First-principles data

At the r2SCAN level, an In atom (bonded to 6 O; to 5 O without the defect; 2.62 Å from the defect) at an O vacancy holding two H (charge 0; as two H on metals; the missing O was bonded to 2 In and 2 Ga; nearest metals In at 1.9 Å, Ga at 2.1 Å, In at 2.1 Å, Ga at 2.9 Å and Ga at 3.4 Å) in In-Ga-O in the amorphous phase (In:Ga at. ratio 2:1) (remark: such values missed their lab check, which had only other elements; a learned potential made the glass; includes a lasting rearrangement of the glass) shows a ¹¹⁵In C_Q of 165 MHz and an EFG asymmetry parameter η of 0.22.
According to LAK on r2SCAN geometries, an In atom (bonded to 5 O at 2.02 to 2.42 Å) in amorphous oxide with a metal composition of In:Ga:Zn = 2:1:2 (defect-free, quenched sample 7) (remark: such values missed their lab check, which had only other elements; a learned potential made the glass) has a ¹¹⁵In C_Q of 312 MHz.
According to r2SCAN, an In atom (bonded to 5 O; 3.99 Å from the defect) at two interstitial H from a split H2 (charge 0; as one H on metal and a hydroxyl; the metals nearest to either H are Zn at 1.7 Å, In at 2.1 Å, In at 2.6 Å, In at 2.8 Å and In at 2.9 Å) in In-Zn-O in the amorphous phase (In:Zn at. ratio 2:1) (remark: such values missed their lab check, which had only other elements; a learned potential made the glass) has a ¹¹⁵In C_Q of -200 MHz and an EFG asymmetry parameter η of 0.23.
According to LAK on r2SCAN geometries, an In atom (bonded to 6 O at 2.07 to 2.48 Å) in amorphous In-Ga-Zn oxide (In:Ga:Zn = 4:1:1) (defect-free, quenched sample 7) (remark: such values missed their lab check, which had only other elements; a learned potential made the glass) has a ¹¹⁵In C_Q of -245 MHz.
At the HSE06 on r2SCAN geometries level, an In atom (bonded to 6 O; 3.64 Å from the defect) at interstitial H (charge -1; as H on metal; nearest metals Ga at 1.7 Å, In at 2.1 Å, In at 2.1 Å, In at 2.9 Å and Ga at 3.2 Å) in amorphous In-Ga-Zn oxide (In:Ga:Zn = 3:2:1) (remark: such values missed their lab check, which had only other elements; a learned potential made the glass; usually not the lowest form at this charge) shows a ¹¹⁵In C_Q of -226 MHz.
At the r2SCAN level, an In atom (neighbours O at 2.04, 2.09, 2.18, 2.19 and 2.33 Å; nearest metal Zn at 3.15 Å; 2.38 Å from the defect) at an O vacancy (charge +2; the missing O was bonded to 1 In, 1 Ga and 1 Zn; nearest metals Zn at 2.2 Å, In at 2.4 Å, Ga at 2.7 Å, Ga at 3.2 Å and Ga at 3.8 Å) in amorphous oxide with a metal composition of In:Ga:Zn = 1:4:1 (remark: such values missed their lab check, which had only other elements; a learned potential made the glass) shows a ¹¹⁵In C_Q of -348 MHz and an EFG asymmetry parameter η of 0.80.
At the r2SCAN level, an In atom (bonded to 5 O; 3.97 Å from the defect) at an O vacancy holding two H (charge 0; as two H on metals; the missing O was bonded to 4 In; nearest metals In at 2.1 Å, In at 2.2 Å, In at 2.5 Å, In at 2.5 Å and Ga at 3.6 Å) in amorphous In-Ga-Zn oxide (In:Ga:Zn = 3:1:2) (remark: such values missed their lab check, which had only other elements; a learned potential made the glass) shows a ¹¹⁵In C_Q of -210 MHz and an EFG asymmetry parameter η of 0.54.
At the r2SCAN level, an In atom (bonded to 6 O and 1 H; to 6 O without the defect; 2.14 Å from the defect) at interstitial H (charge -1; as H on metal; nearest metals In at 1.8 Å, In at 1.9 Å, In at 2.1 Å, Zn at 3.1 Å and In at 3.4 Å) in In-Zn-O in the amorphous phase (In:Zn at. ratio 5:1) (remark: such values missed their lab check, which had only other elements; a learned potential made the glass; the structure isn't a minimum in HSE06; usually not the lowest form at this charge) shows a ¹¹⁵In C_Q of 170 MHz and an EFG asymmetry parameter η of 0.89.
At the HSE06 on r2SCAN geometries level, an In atom (bonded to 6 O; 3.40 Å from the defect) at interstitial H (charge +1; as a hydroxyl; nearest metals Zn at 2.4 Å, In at 2.6 Å, In at 2.7 Å, In at 2.8 Å and In at 3.4 Å) in amorphous In-Ga-Zn oxide (In:Ga:Zn = 3:1:1) (remark: such values missed their lab check, which had only other elements; a learned potential made the glass) shows a ¹¹⁵In C_Q of 258 MHz.
According to r2SCAN, an In atom (bonded to 6 O; 3.23 Å from the defect) at interstitial H (charge +1; as a hydroxyl; nearest metals In at 2.5 Å, In at 2.6 Å, Ga at 2.9 Å, In at 3.2 Å and In at 3.5 Å) in amorphous InGaZnO4 of low density (5.53 g/cm³) (remark: such values missed their lab check, which had only other elements; a learned potential made the glass) has a ¹¹⁵In C_Q of 202 MHz and an EFG asymmetry parameter η of 0.77.
According to HSE06 on r2SCAN geometries, an In atom (bonded to 6 O and 1 H; to 6 O without the defect; 2.32 Å from the defect) at interstitial H (charge -1; as H on metal; nearest metals In at 1.8 Å, In at 2.3 Å, Ga at 2.4 Å, Ga at 2.6 Å and Ga at 2.9 Å) in In-Ga-O in the amorphous phase (In:Ga at. ratio 3:1) (remark: such values missed their lab check, which had only other elements; a learned potential made the glass; it may ionize in a larger cell; usually not the lowest form at this charge) has a ¹¹⁵In C_Q of 261 MHz.
According to r2SCAN with semicore states, an In atom (bonded to 5 O at 2.06 to 2.26 Å) in In$_2$O$_3$ with an amorphous structure (defect-free, quenched sample 5) (remark: such values missed their lab check, which had only other elements; a learned potential made the glass) has a ¹¹⁵In C_Q of 141 MHz.